Simulation summary

Ru(acac)2(CO)2 adsorbed on Ru(0001) (acac: acetylacetonate) was studied in r2SCAN+rVV10//rev-vdW-DF2 (remark: the same calculation in rev-vdW-DF2 missed its lab check), where its adsorption energy (negative if bound) equals -3.70 eV and its formation energy (against Ru(s), CH4(g), H2O(g) and H2(g)) equals 12.50 eV.
Rh(211) with adsorbed CHCCH was studied in RPBE//rev-vdW-DF2 (remark: the same calculation in rev-vdW-DF2 missed its lab check), where its formation energy (against CH4(g) and H2(g)) equals 3.87 eV.
the reaction C2H5* → CH3CH* + H* on Al/Ir-terminated IrAl(110) was studied in harmonic transition-state theory on optB88-vdW//rev-vdW-DF2 (remark: the same calculation in rev-vdW-DF2 missed its lab check on barriers), where its log10 of the forward rate constant in s⁻¹ (200 °C) equals 7.7, its log10 of the forward rate constant in s⁻¹ (300 °C) equals 8.5, its log10 of the forward rate constant in s⁻¹ (400 °C) equals 9.2 and its log10 of the backward rate constant in s⁻¹ (300 °C, per site at unit coverages) equals 7.6.
A Ga atom (bonded to 4 O; 3.40 Å from the defect) at an O vacancy (charge +2; the missing O was bonded to 3 Ga; nearest metals Ga at 2.1 Å, Ga at 2.1 Å, Ga at 2.3 Å, Ga at 2.7 Å and Ga at 3.1 Å) in am-Ga2O3 was studied in HSE06 on r2SCAN geometries (remark: such values missed their lab check; a learned potential made the glass), where its quadrupole coupling C_Q of ⁷¹Ga equals -25.3 MHz.
Within HSE06 on r2SCAN geometries, a Ga atom (bonded to 4 O; 3.96 Å from the defect) at an O vacancy holding two H (charge 0; as two H on metals; the missing O was bonded to 1 In and 3 Zn; nearest metals Zn at 1.9 Å, In at 2.0 Å, Zn at 2.1 Å, Zn at 2.9 Å and Zn at 3.1 Å) in underdense amorphous InGaZnO4 of density 4.75 g/cm³ (remark: such values missed their lab check; a learned potential made the glass) is found to have a quadrupole coupling C_Q of ⁷¹Ga of 16.4 MHz.
Within binary-encounter-Bethe (BEB) theory on Hartree-Fock orbitals with an ωB97M-V threshold, gaseous NbI3 (name: niobium triiodide) (remark: not checked against measurements; its ionization threshold is unsure; Hartree-Fock's electronic state may differ from DFT's) is found to have an electron-impact ionization rate coefficient (Maxwellian electrons, kT = 2 eV) of 1e-15 m³/s, an electron-impact ionization rate coefficient (Maxwellian electrons, kT = 3 eV) of 7.2e-15 m³/s, an electron-impact ionization rate coefficient (Maxwellian electrons, kT = 5 eV) of 4e-14 m³/s and an electron-impact ionization rate coefficient (Maxwellian electrons, kT = 10 eV) of 1.7e-13 m³/s.
Within HSE06 ΔSCF on r2SCAN+rVV10 geometries, a Sn atom (bonded to 4 Cl, and to O of the surface) of intact adsorbed SnCl4 on amorphous Al2O3 with a surface OH density of 7.2 nm⁻² (coverage 0.90 per nm²) (remark: its lab check passed, but had no case like this; one small patch, and a learned potential made the glass; the surface is metastable, as it has a lower form; its calibration, in a metal, may not carry over) is found to have a core-level Sn 3d5/2 binding energy (from the vacuum level of the adsorbate-free surface, calibrated to one measured line) of 492.73 eV.
Within ωB97M-V//r2SCAN+rVV10, the reaction WCl5 → WCl4* + Cl* on OH-terminated amorphous HfO2 (6.7 OH nm⁻²) (1.19 nm² cell) (remark: r2SCAN+rVV10 missed its lab check on barriers; a higher saddle may lie on the way; one patch of a glass that a learned potential made; other bonds change too) is found to have a transition-state energy (relative to the separated reactants) of -2.81 eV.
Within r2SCAN ΔSCF on r2SCAN+rVV10 geometries, a C atom (bonded to 3 H and N; C-N 1.45 Å; one of 7 alike) of intact adsorbed Hf(NMe2)4 on bare, unpassivated (-111) surface of the monoclinic polymorph of ZrO2 (coverage 0.75 per nm²) (remark: its lab check passed, but had no case like this) is found to have a core-level C 1s binding energy (from the vacuum level of the adsorbate-free surface, calibrated to one measured line) of 290.35 eV.
Within r2SCAN, a free-standing 1.25 nm diameter [110] nanowire of NbP [I41md] (36 atoms per repeat, as Nb18P18) (remark: not checked against measurements; partly reconstructed from the ideal cut; magnetic here, unlike the bulk, perhaps spuriously) is found to have an excess energy over the bulk crystal (0 K) of 0.682 eV/atom and an excess energy per nominal surface area (0 K) of 2.12 J/m².
Within ωB97M-V/SMD//B3LYP-D4 with 12 explicit outer waters, [MoCl3(H2O)3](aq) (octahedral, quartet) is found to have a total intrinsic atomic orbital charge on the outer waters of 0.29 e.
Within RPBE//r2SCAN+rVV10, the reaction Cl* + H* → HCl(g) (recombinative desorption) at the two atoms of one dimer (Ge-Cl and Ge-H) on otherwise clean Si0.5Ge0.5(001)-2×1, strained to the lattice of Si (−2.0%) (2.36 nm² cell) (remark: r2SCAN+rVV10 missed its lab check on barriers; one random arrangement of the alloy; the reference surface relaxed to a lower form) is found to have an activation barrier of 1.53 eV, a reverse barrier (from the adsorbed products) of 0.18 eV and an overall barrier (largest rise from any state to a later one, desorption included) of 1.53 eV.
Within PBEsol ΔSCF on r2SCAN+rVV10 geometries, a C atom (bonded to 2 H, C and S) of intact adsorbed EtSH on clean Cu(111) (coverage 1.14 per nm²) (remark: its lab check passed, but had no case like this) is found to have a core-level C 1s binding energy (from the Fermi level, calibrated to one measured line) of 285.37 eV.
the reaction SiH3N(CH3)2* → N(CH3)2* + SiH3* on Ni/Si-terminated NiSi(111) precovered with 2.6 Si per nm² (1.16 nm² cell) was studied in RPBE//rev-vdW-DF2, where its energy of the transition state relative to the gas-phase reactant equals 0.50 eV and its energy of the transition state less that on the clean surface, both relative to the gas equals 0.69 eV.
Tricarbonyl(1,3-cyclohexadiene)ruthenium adsorbed on a full inhibitor layer of (dimethylamino)trimethylsilane (bound by SiMe3(NMe2) + H* → SiC3H9* + C2H7N; 2.8 per nm²) on amorphous SiO2 with 4.1 OH per nm² (1.45 nm² cell) was studied in optB88-vdW//r2SCAN+rVV10 (remark: not checked against measurements; one patch of a glass that a learned potential made; the slab has a lower form), where its molecular adsorption energy (negative if bound) equals -0.75 eV.
Within HSE06, Al on Si's site next to N on Si's site in diamond cubic Si [Fd-3m] (charge -1, spin 1/2, about Cs symmetry, nucleus: Si with 4 Si at 2.35 to 2.36 Å, 5.84 Å from the atom with the most spin, mean of 2 alike) is found to have a net spin on the atom (in its Voronoi cell) of 0.018 electrons, a net s spin on the atom (in its PAW sphere) of 0.002 electrons and a net p spin on the atom (in its PAW sphere) of 0.006 electrons.
the dissociation of cyclo[CH(O)CH2CH2CHCHCH2CH2CH]* into COD* and O* on the Ir(211) surface (cod: 1,5-cyclooctadiene) was studied in optB88-vdW//rev-vdW-DF2 (remark: not checked against measurements), where its reaction energy (each species adsorbed separately) equals -0.93 eV.
Within rev-vdW-DF2//r2SCAN+rVV10, SiH2(NHtBu)2 adsorbed on β-Si3N4(0001) with 6.0 NH2 and 6.0 NH per nm² (coverage 0.67 per nm², intact) (remark: not checked against measurements) is found to have an adsorption energy (negative if bound) of -0.62 eV.
Within harmonic transition-state theory on r2SCAN+rVV10//rev-vdW-DF2, the transfer of SiCl3 from adsorbed cyclo[CH(SiCl3)CHCHCHCH] to the Si-terminated (112) face of tetragonal MoSi2 to leave adsorbed Cp (remark: the same calculation in rev-vdW-DF2 missed its lab check on barriers; the saddle is mainly another motion than the bond's breaking) is found to have a log10 of the forward rate constant in s⁻¹ (200 °C) of -5.7, a log10 of the forward rate constant in s⁻¹ (300 °C) of -2.3, a log10 of the forward rate constant in s⁻¹ (400 °C) of 0.1 and a log10 of the reaction probability per collision from the gas (300 °C) of -4.3.
Within rev-vdW-DF2, the reaction Ti(CH3NCH2)(N(CH3)2)3* → Ti(N(CH3)2)3* + CH3NCH2* on Al-terminated γ-TiAl(110) (remark: this method missed its lab check; a lower path, on which other bonds change too, may exist) is found to have an activation barrier from the adsorbed reactant of 0.64 eV.
Within optB88-vdW//rev-vdW-DF2, CHNH2* dissociation to CNH2* + H* over the Ru/Si-terminated CsCl-type RuSi(110) slab (remark: not checked against measurements) is found to have a reaction energy (each species adsorbed separately) of 0.15 eV.
Within r2SCAN-D4/SMD//B3LYP-D4 with 12 explicit outer waters, the aqueous equilibrium [SiO2(OH)2]²⁻ + C2H4O2 ⇌ [SiO2(C2H3O2)(OH)]²⁻ + H2O (ligand, in any protonation state: acetate) (remark: not checked against measurements, and ωB97M-V/SMD's mean absolute error on binding constants is 1.8 log units) is found to have a log10 of the equilibrium constant at 25 °C of -1.3.
Within rev-vdW-DF2//r2SCAN+rVV10, the reaction MoO2Cl2 → MoO2Cl* + Cl* at a full inhibitor layer of aniline (bound by aniline → C6H6N* + ½ H2; 2.6 per nm²), less one molecule per cell, on clean Mo(110) (1.54 nm² cell) (remark: not checked against measurements) is found to have a transition-state energy (relative to the separated reactants) of -4.96 eV, an activation barrier (from the adsorbed state) of 0.15 eV and a reaction energy (from the separated reactants to the adsorbed products) of -5.02 eV.
Ga single atom on free-standing 1L h-BN with a four-atom vacancy cluster (one N plus three neighbours) terminated by 6 H, one per rim atom (where it lands, in a periodic sheet of 74 atoms) was studied in r2SCAN+rVV10, where its highest filled level relative to the vacuum (on the atom's side) equals -3.36 eV and its lowest empty level relative to the vacuum (on the atom's side) equals -2.23 eV.
Within LAK on r2SCAN geometries, an O atom (bonded to 3 In and 1 Ga; 2.86 Å from the defect) at an O vacancy (charge 0; the missing O was bonded to 1 In, 1 Ga and 1 Zn; nearest metals Ga at 1.5 Å, In at 1.9 Å, Zn at 2.5 Å, Ga at 3.4 Å and Zn at 3.5 Å) in amorphous phase of In-Ga-Zn-O with 2:1:1 cation stoichiometry (remark: such values missed their lab check; a learned potential made the glass) is found to have a quadrupole coupling C_Q of ¹⁷O of 1.98 MHz.
Within LDA, polar orthorhombic HfO2 (space group 29) with cation-site Ba at 3.12% and compensating O vacancies on 1.56% of the O sublattice ((111) film at -3% biaxial strain, one quasi-random Hf31BaO63 cell, single domain, axis 1 the long one and 3 along the polarization as counted from fluorite) (remark: not checked against measurements) is found to have a piezoelectric constant e33 of -2.58 C/m², a piezoelectric constant e31 of -1.07 C/m², a piezoelectric constant e32 of -1.93 C/m², a piezoelectric constant e15 of -0.07 C/m² and a piezoelectric constant e24 of 0.70 C/m².
the gas-phase abstraction TiCpCl3 + SiH3 → TiCpCl2 + SiH3Cl was studied in ωB97M-V//ωB97X-D3(BJ) (remark: this method missed its lab check on activation energies), where its activation enthalpy at 298 K (from separated reactants, doublet path) equals 2.0 kJ/mol.
the gas-phase dissociative ionization e⁻ + GaH3(NHMe2) → GaH2(NHMe2) + H⁺ + 2 e⁻ was studied in r2SCAN-D4//ωB97X-D3(BJ) (remark: not checked against measurements), where its thermochemical threshold energy at 0 K equals 17.05 eV.
the gas-phase reaction SiH3(OSiH3) → SiH2 + SiH3(OH) was studied in ωB97M-V//PBE0-D3(BJ) (remark: not checked against measurements), where its reaction enthalpy at 298 K equals 322.3 kJ/mol, its Gibbs energy of reaction at 298 K and 1 bar equals 278 kJ/mol, its Gibbs energy of reaction at 500 K and 1 bar equals 245 kJ/mol and its Gibbs energy of reaction at 700 K and 1 bar equals 211 kJ/mol.
Within binary-encounter-Bethe (BEB) theory on Hartree-Fock orbitals with an ωB97M-V threshold, gaseous Zr(NEtMe)3 (name: tris(ethylmethylamido)zirconium) (remark: not checked against measurements; Hartree-Fock's electronic state may differ from DFT's) is found to have an electron-impact ionization rate coefficient (Maxwellian electrons, kT = 2 eV) of 2.9e-15 m³/s, an electron-impact ionization rate coefficient (Maxwellian electrons, kT = 3 eV) of 1.3e-14 m³/s, an electron-impact ionization rate coefficient (Maxwellian electrons, kT = 5 eV) of 5.8e-14 m³/s and an electron-impact ionization rate coefficient (Maxwellian electrons, kT = 10 eV) of 2.6e-13 m³/s.
Within rev-vdW-DF2, SiH3N(CH3)2 adsorbed on Co/Si-terminated CoSi(100) precovered with 1.3 iPr-amd per nm² (1.56 nm² cell, iPr-amd: N,N'-diisopropylacetamidinate) (remark: this method missed its lab check on clean surfaces; it may split as it lands; an adsorbed state may be short-lived; the clean surface's cell may differ in width) is found to have a change in adsorption energy from the clean surface (positive if weaker) of 0.84 eV.
Within transition-state theory with Eckart tunneling on PBE0-D3(BJ)//ωB97X-D3(BJ), the gas-phase reaction WCl5 + Si(OH)(CH3)(OSiH3)2 → W(OSi(CH3)(OSiH3)2)Cl4 + HCl (second reactant: a molecular model of a silanol beside a methyl; surface modeled: a low-k organosilicate) (remark: not checked against measurements; overstated, as the saddle lies below the reactants; strong spin-orbit coupling is left out) is found to have a log10 of the rate constant in cm³ molecule⁻¹ s⁻¹ (100 °C, high-pressure limit) of -13.8, a log10 of the rate constant in cm³ molecule⁻¹ s⁻¹ (200 °C, high-pressure limit) of -14.4, a log10 of the rate constant in cm³ molecule⁻¹ s⁻¹ (300 °C, high-pressure limit) of -14.8 and a log10 of the rate constant in cm³ molecule⁻¹ s⁻¹ (400 °C, high-pressure limit) of -15.0.